1. CoBe3 (I4/mmm): r2SCAN real part of the relative permittivity at 633 nm 5.6, imaginary relative permittivity (2nk) at 633 nm 25
2. Mn<sub>3</sub>CrSe<sub>6</sub> (R3, #146): r2SCAN Mn-3d N(E<sub>F</sub>) per eV per Mn atom 0.19, Cr-3d N(E<sub>F</sub>) per eV per Cr atom 0.21, Se-4p N(E<sub>F</sub>) per eV per Se atom 0.33
3. Ag<sub>2</sub>Ga<sub>5</sub>Al<sub>5</sub> (C2/m, #12): r2SCAN (remark: elastically unstable) elastic stiffness C46 -8.5 GPa
4. Mg<sub>2</sub>In<sub>6</sub>Ga (C2/m, #12): r2SCAN nearest-neighbour Mg–Ga distance 3.09 Å, In–In nearest-neighbor distance 3.12 Å